DFT results

Ni₅Co₄Fe₃ in Pmm2, no. 25; PET-OMat-S (machine-learned potential); G_VRH 89.21 GPa; Young's modulus E in the Hill approximation 229.3 GPa; Voigt-Reuss-Hill Poisson ratio ν_VRH 0.285; longitudinal acoustic velocity (polycrystalline average) 5.818 km s⁻¹; transverse sound velocity vt of the polycrystalline aggregate 3.189 km s⁻¹; elastic-constant Debye temperature TD 476.1 K
InLiCs₂Cl₆ in Fm3̄m, no. 225; DFT (r2SCAN); G_VRH 13.80 GPa; Young's modulus E in the Hill approximation 34.95 GPa; elastic stiffness coefficient c11 38.30 GPa; elastic stiffness coefficient c12 18.32 GPa; elastic stiffness coefficient c44 17.13 GPa
Ti₃C₂O in C2/m, no. 12; MACE-MPA-0 (machine-learned potential); G_VRH 156.8 GPa; Young's modulus E in the Hill approximation 389.3 GPa; Voigt-Reuss-Hill Poisson ratio ν_VRH 0.241; longitudinal acoustic velocity (polycrystalline average) 9.556 km s⁻¹; transverse sound velocity vt of the polycrystalline aggregate 5.579 km s⁻¹; elastic-constant Debye temperature TD 852.6 K
Mo₅WN₃ in P3m1, no. 156; PET-MAD-S 1.6 (machine-learned potential); G_VRH 96.53 GPa; Young's modulus E in the Hill approximation 257.3 GPa; elastic stiffness coefficient c11 379.1 GPa; elastic stiffness coefficient c12 193.6 GPa; elastic stiffness coefficient c13 182.8 GPa; elastic stiffness coefficient c33 436.8 GPa
Y₃Ba₇O₂ in Cmmm, no. 65, fixed Ba₇In₃O₂ cell; SevenNet-l3i5 (machine-learned potential); G_VRH 7.01 GPa; Young's modulus E in the Hill approximation 19.33 GPa; Voigt-Reuss-Hill Poisson ratio ν_VRH 0.379; longitudinal acoustic velocity (polycrystalline average) 2.667 km s⁻¹; transverse sound velocity vt of the polycrystalline aggregate 1.179 km s⁻¹; elastic-constant Debye temperature TD 121.6 K
Al₄NiLu₂Si₂ in I4/mmm, no. 139; MACE-MPA-0 (machine-learned potential); G_VRH 60.14 GPa; Young's modulus E in the Hill approximation 150.1 GPa; elastic stiffness coefficient c11 167.5 GPa; elastic stiffness coefficient c12 60.52 GPa; elastic stiffness coefficient c13 62.08 GPa; elastic stiffness coefficient c33 190.5 GPa
strontia (SrO) in P6₃/mmc, no. 194; optB88-vdW; G_VRH 23.75 GPa; Young's modulus E in the Hill approximation 64.44 GPa; ΔE relative to the B1 phase 120.8 meV per atom; transverse sound velocity vt of the polycrystalline aggregate 2.379 km s⁻¹; elastic-constant Debye temperature TD 291.2 K [expt.: SrO (Fm-3m): shear modulus 58.1 GPa (298 K), Young's modulus 142.3 GPa (300 K, Hill average of single-crystal elastic constants); SrO (rock salt, Fm-3m): transverse speed of sound 3.43 km/s (polycrystal), Debye temperature 446 K (calorimetric, from very high temperature heat capacity)]
CuPt4Ni3 in I4/mmm; MACE-MPA-0 (machine-learned potential); G_VRH 78.34 GPa; Young's modulus E in the Hill approximation 208.8 GPa; elastic stiffness coefficient c11 291.7 GPa; elastic stiffness coefficient c12 169.2 GPa; elastic stiffness coefficient c13 176.2 GPa; elastic stiffness coefficient c33 248.2 GPa